Calculated properties

compound, symmetry, functional, result
Cl10FeW2, "C2/c, no. 15", r2SCAN+U+rVV10, field gradient Vzz (Fe) 17.7 ×10²¹ V/m²; field gradient's asymmetry (Fe) 0.19
I6RbTl2Y, "R3, no. 146", r2SCAN+rVV10, field gradient Vzz (Rb) 1.78 ×10²¹ V/m²; field gradient's asymmetry (Rb) 0.00; quadrupole coupling size (Rb) 5.76 MHz; highest NQR line (Rb) 2.88 MHz; field gradient Vzz (Y) -0.36 ×10²¹ V/m²; field gradient's asymmetry (Y) 0.00
Cl8In2KRb, "I-4, no. 82", r2SCAN+rVV10, field gradient Vzz (Rb) -0.104 ×10²¹ V/m²; field gradient's asymmetry (Rb) 0.00; quadrupole coupling size (Rb) 0.336 MHz; highest NQR line (Rb) 0.168 MHz; field gradient Vzz (K) 0.063 ×10²¹ V/m²; field gradient's asymmetry (K) 0.00
Ge3LaTi, "P63/mmc, no. 194", r2SCAN, field gradient Vzz (La) 2.66 ×10²¹ V/m²; field gradient's asymmetry (La) 0.00; quadrupole coupling size (La) 13.3 MHz; highest NQR line (La) 2.84 MHz; field gradient Vzz (Ti) -2.46 ×10²¹ V/m²; field gradient's asymmetry (Ti) 0.00
C16H20Mo6N6O22Zn, "P-1, no. 2", r2SCAN+rVV10, field gradient Vzz (Zn) -1.53 ×10²¹ V/m²; field gradient's asymmetry (Zn) 0.95; quadrupole coupling size (Zn) 4.52 MHz; highest NQR line (Zn) 1.21 MHz
A-type thulium monosilicate, -, r2SCAN, field gradient Vzz (Si) 2.98 ×10²¹ V/m²; field gradient's asymmetry (Si) 0.86
BaF6SrZn, "P-31c, no. 163", r2SCAN, field gradient Vzz (F) 4.85 ×10²¹ V/m²; field gradient's asymmetry (F) 0.26
Al5PdRh4, "P4/mmm, no. 123", r2SCAN, field gradient Vzz (Pd) 0.70 ×10²¹ V/m²; field gradient's asymmetry (Pd) 0.00; quadrupole coupling size (Pd) 11.2 MHz; highest NQR line (Pd) 3.35 MHz